First-principles data

W [Im-3m] (at 300 K) was studied in r²SCAN, where its frequency at 50% cumulative lattice thermal conductivity equals 135 cm-1 and its frequency at 90% cumulative lattice thermal conductivity equals 181 cm-1.